We ran HSE on Cu2SrTe2 (space group I4/mmm) (under uniaxial strain of -1.2% in the [100] direction) and found that its calculated smallest direct gap is 1.113 eV, its total energy per atom referenced to zero strain is 0.991 meV atom⁻¹ and its uniaxial stress (+ tensile, − compressive) is -1.076 GPa.